DFT results

1. (1 1 0)-oriented chalcopyrite AgAlTe₂ surface: r²SCAN E_vac − E_VBM 5.62 eV
2. (3 1 2̄)-oriented monoclinic Y₄N₂SeS₂ surface [C2/m, No. 12]: r²SCAN E_vac − E_VBM 4.44 eV
3. (101̄1)-oriented trigonal Zr₂(CN₂)N₂ surface [P3̄m1, No. 164]: r²SCAN E_vac − E_VBM 5.61 eV
4. PbPtSe [P213], (210) surface: r²SCAN E_vac − E_VBM 4.59 eV